Task: estimate the PBE result for Be1 Pt1 (Pm-3m).
Answer: density 14.70 g/cc, E<sub>compound</sub> − E<sub>competing</sub> phases -169 meV atom⁻¹, E<sub>coh</sub> 5.37 eV atom⁻¹ and DOS at the Fermi level 0.45 per eV per atom

Task: estimate the r2SCAN result for SmGa2Al2 (I4/mmm).
Answer: density 5.93 g/cc, E<sub>compound</sub> − E<sub>competing</sub> phases 9 meV atom⁻¹ and DOS at the Fermi level 0.40 per eV per atom

Q: What does r2SCAN give for Rb2 S4 Zn3 (Ibam)?
A: The density is 3.81 g/cc, the E<sub>compound</sub> − E<sub>competing</sub> phases is -25 meV atom⁻¹ and the E<sub>coh</sub> is 3.13 eV atom⁻¹.

Task: estimate the r²SCAN+rVV10 result for Ba3Se2F2 (R-3m).
Answer: density 5.01 g/cc, E<sub>compound</sub> − E<sub>competing</sub> phases 23 meV atom⁻¹ and E<sub>coh</sub> 5.13 eV atom⁻¹

Task: estimate the PBE result for LuNiB4 (Cmmm).
Answer: density 8.25 g/cc, E<sub>coh</sub> 6.20 eV atom⁻¹ and DOS at the Fermi level 0.34 per eV per atom

Q: What does r2SCAN give for Li1 Mo1 Na1 O4 (P4<sub>1</sub>22)?
A: The density is 3.76 g/cc, the E<sub>compound</sub> − E<sub>competing</sub> phases is 21 meV atom⁻¹ and the E<sub>coh</sub> is 5.07 eV atom⁻¹.

Task: estimate the vdW-DF-cx result for Zr3ICl2 (C2/m).
Answer: density 5.24 g/cc and DOS at the Fermi level 0.23 per eV per atom

Q: What does r2SCAN give for K8 O10 P2 (C2/m)?
A: The density is 2.54 g/cc and the E<sub>coh</sub> is 4.22 eV atom⁻¹.

Task: estimate the r²SCAN+rVV10 result for Ba1 I1 Sn1 (P-3m1).
Answer: density 5.01 g/cc, E<sub>compound</sub> − E<sub>competing</sub> phases 81 meV atom⁻¹, E<sub>coh</sub> 3.68 eV atom⁻¹ and DOS at the Fermi level 0.03 per eV per atom

Q: What does r2SCAN give for Ge1 Nd1 Ni1 (P4/nmm)?
A: The density is 7.67 g/cc, the E<sub>compound</sub> − E<sub>competing</sub> phases is 42 meV atom⁻¹ and the DOS at the Fermi level is 0.85 per eV per atom.

Q: What does BEEF-vdW give for In1 Ni2 Tb5 (I4/mcm)?
A: The density is 8.47 g/cc and the DOS at the Fermi level is 1.13 per eV per atom.

Task: estimate the r2SCAN result for O7 Sn2 Sr3 (I4/mmm).
Answer: density 5.96 g/cc, E<sub>compound</sub> − E<sub>competing</sub> phases 14 meV atom⁻¹ and E<sub>coh</sub> 5.21 eV atom⁻¹

Task: estimate the PBE result for Sc3 Zr1 (I4/mmm).
Answer: density 3.93 g/cc, E<sub>compound</sub> − E<sub>competing</sub> phases 44 meV atom⁻¹, E<sub>coh</sub> 4.61 eV atom⁻¹ and DOS at the Fermi level 1.51 per eV per atom

Q: What does r²SCAN+rVV10 give for Cs2 Cu1 H1 S2 (C2/m)?
A: The density is 3.91 g/cc, the E<sub>compound</sub> − E<sub>competing</sub> phases is 17 meV atom⁻¹ and the E<sub>coh</sub> is 3.28 eV atom⁻¹.

Q: What does r2SCAN give for Cu8 S9 Sn2 (P1)?
A: The density is 4.83 g/cc, the E<sub>coh</sub> is 3.76 eV atom⁻¹ and the DOS at the Fermi level is 0.44 per eV per atom.

Experiment gives Ge1 Te1 Zr1 (P4/nmm) a density of 7.66 g/cm³ (tetragonal, X-ray density).
Q: What does PBEsol give for Ge1 Te1 Zr1 (P4/nmm)?
A: The density is 7.66 g/cc and the DOS at the Fermi level is 0.22 per eV per atom.

Task: estimate the r²SCAN+rVV10 result for Ca(OH)I (Pnma).
Answer: density 3.93 g/cc, E<sub>compound</sub> − E<sub>competing</sub> phases 14 meV atom⁻¹ and E<sub>coh</sub> 4.23 eV atom⁻¹

Q: What does r2SCAN give for Ac2 Li1 Rh3 (R-3m)?
A: The density is 10.67 g/cc, the E<sub>coh</sub> is 4.62 eV atom⁻¹ and the DOS at the Fermi level is 0.45 per eV per atom.

When SrHfO3 (Pnma) is measured, the density is 7.6 g/cm³ (orthorhombic perovskite).
Task: estimate the r2SCAN result for SrHfO3 (Pnma).
Answer: density 7.64 g/cc, E<sub>compound</sub> − E<sub>competing</sub> phases -49 meV atom⁻¹ and E<sub>coh</sub> 6.99 eV atom⁻¹

As measured, MgAl2O4 (Fd-3m) has a density of 3.58 g/cm³ (spinel, transparent ceramic) and a cohesive energy of 6.101 eV per atom.
Q: What does r2SCAN give for MgAl2O4 spinel (Fd-3m)?
A: The density is 3.58 g/cc, the E<sub>compound</sub> − E<sub>competing</sub> phases is -41 meV atom⁻¹ and the E<sub>coh</sub> is 6.15 eV atom⁻¹.

Q: What does r²SCAN+rVV10 give for Ir1 Ra2 (Fm-3m)?
A: The density is 9.67 g/cc, the E<sub>compound</sub> − E<sub>competing</sub> phases is 116 meV atom⁻¹, the E<sub>coh</sub> is 3.65 eV atom⁻¹ and the DOS at the Fermi level is 0.72 per eV per atom.

Q: What does r2SCAN give for Al13 Hf2 Ti5 (Pmm2)?
A: The density is 4.83 g/cc, the E<sub>compound</sub> − E<sub>competing</sub> phases is 22 meV atom⁻¹, the E<sub>coh</sub> is 4.60 eV atom⁻¹ and the DOS at the Fermi level is 0.38 per eV per atom.

Q: What does r²SCAN+rVV10 give for Li3 Nb1 Se4 (P-43m)?
A: The density is 3.02 g/cc, the E<sub>compound</sub> − E<sub>competing</sub> phases is 74 meV atom⁻¹ and the E<sub>coh</sub> is 3.92 eV atom⁻¹.

Task: estimate the r²SCAN+rVV10 result for rock salt LaO.
Answer: density 7.62 g/cc, E<sub>compound</sub> − E<sub>competing</sub> phases -15 meV atom⁻¹, E<sub>coh</sub> 6.67 eV atom⁻¹ and DOS at the Fermi level 0.51 per eV per atom

Q: What does r2SCAN give for Ac1 Al3 C3 (Pm-3n)?
A: The density is 5.96 g/cc, the E<sub>compound</sub> − E<sub>competing</sub> phases is 112 meV atom⁻¹ and the E<sub>coh</sub> is 5.46 eV atom⁻¹.

Q: What does r2SCAN give for B1 Cd1 O5 Sb1 (C2/c)?
A: The density is 6.28 g/cc, the E<sub>compound</sub> − E<sub>competing</sub> phases is 79 meV atom⁻¹ and the E<sub>coh</sub> is 4.79 eV atom⁻¹.

Task: estimate the r²SCAN+rVV10 result for Ag4 Ba3 S5 (P-1).
Answer: density 5.42 g/cc, E<sub>compound</sub> − E<sub>competing</sub> phases 25 meV atom⁻¹ and E<sub>coh</sub> 4.16 eV atom⁻¹

Task: estimate the r²SCAN+rVV10 result for Rb3 Sb1 Te4 (P1).
Answer: density 4.54 g/cc and E<sub>coh</sub> 2.70 eV atom⁻¹

Q: What does PBE give for Nb1 Pt1 (Cmcm)?
A: The density is 14.16 g/cc, the E<sub>compound</sub> − E<sub>competing</sub> phases is 95 meV atom⁻¹, the E<sub>coh</sub> is 6.82 eV atom⁻¹ and the DOS at the Fermi level is 1.08 per eV per atom.

Q: What does r2SCAN give for Ge1 Sb1 Ti1 (Pnma)?
A: The density is 7.06 g/cc, the E<sub>compound</sub> − E<sub>competing</sub> phases is 43 meV atom⁻¹, the E<sub>coh</sub> is 4.10 eV atom⁻¹ and the DOS at the Fermi level is 0.52 per eV per atom.

Task: estimate the r²SCAN+rVV10 result for Cd1 Cs3 H5 (I4/mcm).
Answer: density 4.01 g/cc, E<sub>compound</sub> − E<sub>competing</sub> phases -7 meV atom⁻¹ and E<sub>coh</sub> 2.00 eV atom⁻¹

Q: What does r²SCAN+rVV10 give for Ga1 Na1 Pd1 (P4/nmm)?
A: The density is 5.54 g/cc, the E<sub>coh</sub> is 3.28 eV atom⁻¹ and the DOS at the Fermi level is 0.18 per eV per atom.